| Compound | Case | Functional | Remark | Result |
|---|---|---|---|---|
| cleavage of the Si–Ge bond by aqueous NH2O⁻ in the SiH(GeH3)2-GeH3 cluster model of SiGe | 3 further explicit waters, etchant at 1 mol/L, associative path | r2SCAN-D4/SMD//B3LYP-D4 | this method missed its lab check | Gibbs energy of the reactant complex relative to the separated reactants (25 °C) 27.3 kJ/mol; Gibbs energy of the first intermediate relative to the separated reactants (adduct, 25 °C) 6.8 kJ/mol; Gibbs energy of the second intermediate relative to the separated reactants (with the bond broken and a new group on the center, 25 °C) 31.3 kJ/mol; Gibbs energy of the third transition state relative to the separated reactants (H transfer, 25 °C) 61.3 kJ/mol; Gibbs energy of the product complex relative to the separated reactants (25 °C) -35.0 kJ/mol |
| a-Ga-Zn-O (cation ratio Ga:Zn = 1:2) | O atom (bonded to 1 Ga and 3 Zn; 3.06 Å from the defect) at an O vacancy holding one H (charge -1; as H on metal; the missing O was bonded to 4 Zn; nearest metals Zn at 1.8 Å, Zn at 1.8 Å, Zn at 2.0 Å, Zn at 2.2 Å and Ga at 3.1 Å) | HSE06 on r2SCAN geometries | such values missed their lab check; a learned potential made the glass; it may ionize in a larger cell; metals trap two of the electrons, and in HSE06 such forms are almost never as stable as charge +1 | quadrupole coupling C_Q of ¹⁷O -3.36 MHz |
| Ru(dmpd)2 adsorbed on Ru(10-15) precovered with 5.9 NH per nm² | 1.69 nm² cell, dmpd: 2,4-dimethylpentadienyl | RPBE//rev-vdW-DF2 | the same calculation in rev-vdW-DF2 missed its lab check on clean surfaces; the layer rearranges into a higher form than its reference, and a lower one may exist; the search may have missed a lower arrangement of the layer | adsorption energy (negative if bound) 1.78 eV |
| a shorted capacitor of tetragonal (P4mm) KNbO3 (001) between VN(001) electrodes | 17 cation planes thick, ending in KO, rock-salt VN strained to fit the film, started as one domain, polarity named as it started, planes counted from the interface that the polarization points away from | r2SCAN+rVV10 | not checked against measurements; the film split into two opposed domains, so its polarization and field are only means | mean cation Bader charge in cation plane 13 0.83 e; mean cation Bader charge in cation plane 14 2.79 e; mean cation Bader charge in cation plane 15 0.83 e; mean cation Bader charge in cation plane 16 2.72 e; mean cation Bader charge in cation plane 17 0.81 e |